Within transition-state theory on HSE06-D3(BJ)//r2SCAN+rVV10, the reaction OH* + toluidine → C7H8N* + H2O (toluidine = p-toluidine) on amorphous HfO2 with 6.7 OH per nm² (1.19 nm² cell, gas at 10 Pa) (remark: not checked against measurements; one patch of a glass that a learned potential made) is found to have a log10 k in s⁻¹ for the product desorption step at 250 °C of 9.0.